* amorphous phase of InGaZnO4 (3 K/ps quench), O atom (neighbours Ga at 1.83 Å (which has 4 O), In at 2.07 Å (5 O), Zn at 2.31 Å (5 O); 2.54 Å from the defect) at interstitial H (charge -1; as H on metal; nearest metals Zn at 1.6 Å, Zn at 1.8 Å, Ga at 2.8 Å, Ga at 3.0 Å and In at 3.1 Å): HSE06 on r2SCAN geometries (remark: such values missed their lab check; a learned potential made the glass; usually not the lowest form at this charge) quadrupole coupling C_Q of ¹⁷O -4.98 MHz, field-gradient asymmetry η 0.85